Computed values

Ti3CrCN (Amm2, #38), spins up-up-down
functional: LDA
density of states within about 0.4 eV of the Fermi level: 0.600 states/eV per atom
spin polarisation near the Fermi level: -0.22 %
largest spin moment on one atom: 0.247 μB
energy relative to the parallel start: -1.053 meV per Cr atom

EuMg5 (Cmmm, #65)
functional: HSE06
remark: not the ground state
density of states within about 0.2 eV of the Fermi level: 0.382 states/eV per atom
spin polarisation near the Fermi level: 1.52 %
largest spin moment on one atom: 7.050 μB
energy relative to the P6/mmm structure: 46.26 meV/atom

ordered Sn0.5Ge0.125Si0.375 (P3m1, #156), at 3 GPa
functional: vdW-DF3-opt2
density of states within about 0.2 eV of the Fermi level: 0.264 states/eV per atom

C14H12N2O4 (P-1)
functional: LDA
remark: doubtful: it includes the strain energy of another functional's geometry
formation energy: -0.29 eV per atom

Pb4SnSTe4 (I4/mmm, #139), -2.4% uniaxial strain along [001], other dimensions held
functional: r2SCAN
calculated smallest direct gap: 0.490 eV

TlMnF3 (Pm-3m, #221), +2% uniaxial strain along [001], other dimensions held
functional: B3PW91
largest spin moment on one atom: 4.609 μB
lab value: unstrained TlMnF3 (cubic perovskite, Pm-3m): ordered moment 4.9 μB (for Mn, 4.2 K, neutron diffraction)

Ba2CrNbO6 (Fm-3m)
functional: PBEsol
remark: not the ground state
bulk modulus: 174 GPa

CrMn2Ir3 (Amm2)
functional: vdW-DF2
density of states within about 0.2 eV of the Fermi level: 0.900 states/eV per atom

NiPtCuAl3 (Pmm2), at 7.5 GPa
functional: HSE06
density of states within about 0.2 eV of the Fermi level: 0.265 states/eV per atom

Co2Cu5Ni5 (C2/m, #12), +1.5% biaxial strain in the (001) plane
functional: EAM (force field)
energy relative to the unstrained cell: 2.681 meV/atom
mean in-plane stress, positive in tension: 2.405 GPa

Lu3O4At (P4/mmm, #123)
functional: SCAN
volume: 17.1 Å³ per atom

Pt3Pd2Cu (P-3m1, #164), at 6 GPa
functional: LDA
volume: 13.7 Å³ per atom

SrLiSb (P63/mmc)
functional: r2SCAN
elastic Debye temperature: 285.0 K

CaSnCd2O4 (Pmm2, #25)
functional: PBEsol
calculated band gap: 1.07 eV

TiSi (Cmmm, #65), +1.5% uniaxial strain along [001], other dimensions held
functional: SG4
density of states within about 0.2 eV of the Fermi level: 0.542 states/eV per atom
mean Fermi velocity: 4.319 10⁵ m/s
energy relative to the unstrained cell: 2.359 meV/atom
uniaxial stress, positive in tension: 3.879 GPa

Ti3NbSi2 (Fmm2, #42)
functional: PET-OMat-S (machine-learned potential)
shear modulus (Hill average): 93.52 GPa
Young's modulus (Hill average): 232.8 GPa
Poisson's ratio (Hill average): 0.245
longitudinal speed of sound in a polycrystal: 7.354 km/s
transverse speed of sound in a polycrystal: 4.275 km/s
elastic Debye temperature: 562.4 K